DFT results

| Crystal | Symmetry | Functional | Volume [Å³/atom] |
|---|---|---|---|
| orthorhombic MoWSe4 | Cmm2, no. 35 | r2SCAN+rVV10 | 21 |